DFT results

With harmonic transition-state theory on rev-vdW-DF2, we obtain for NbF5* ⟶ NbF4* + F* on a 13.7 nm⁻² F-precovered, Si-terminated NbSi2(10-12) surface (cell cross-section 1.53 nm^2) (remark: this method missed its lab check on clean surfaces' barriers; the surface itself rearranges; the layer rearranges into a higher form than its reference, and a lower one may exist; may include a further rebuilding of the surface; no saddle, and the path may rise further; may be too fast, as any rise to the separated fragments isn't counted) a log10(sr) at 300 °C, with sr the reactive sticking coefficient without blocking by the layer of -27.1.

With harmonic transition-state theory on r2SCAN+rVV10//rev-vdW-DF2, we obtain for the reaction Al(CH3)3* → Al(CH3)2* + CH3* on Al-terminated γ-TiAl(110) precovered with 17.5 Al per nm² (1.37 nm² cell) (remark: the same calculation in rev-vdW-DF2 missed its lab check on clean surfaces' barriers; the slab's lower magnetic state isn't used) a log10 of the reaction probability per incident gas molecule at 300 °C of 0.0.

With HSE06 ΔSCF on r2SCAN geometries, we obtain for an O atom (of a hydroxyl; neighbours Ga at 1.93 Å (which has 5 O), Ga at 2.11 Å (6 O), In at 2.62 Å (6 O); H at 0.982 Å; 0.98 Å from the defect) at interstitial H (charge +1; as a hydroxyl; nearest metals Ga at 2.4 Å, In at 2.6 Å, Ga at 2.6 Å, In at 2.9 Å and In at 2.9 Å) in amorphous phase of In-Ga-Zn-O with 3:1:1 cation stoichiometry (remark: a learned potential made the glass; without the cell's charged background, about 0.2 eV higher per unit of positive charge) an O 1s XPS binding energy shift vs. the mean over O atoms in the defect-free film of 1.11 eV.

Calculations on an O atom (bonded to 2 In and 2 Zn; 2.94 Å from the defect) at interstitial H (charge -1; as H on metal; nearest metals Ga at 1.7 Å, In at 1.9 Å, Zn at 2.8 Å, Zn at 2.9 Å and Zn at 3.2 Å) in amorphous In-Ga-Zn oxide (In:Ga:Zn = 1:1:2) with LAK on r2SCAN geometries (remark: such values missed their lab check; a learned potential made the glass; usually not the lowest form at this charge) yield an oxygen-17 quadrupolar coupling C_Q of -2.24 MHz.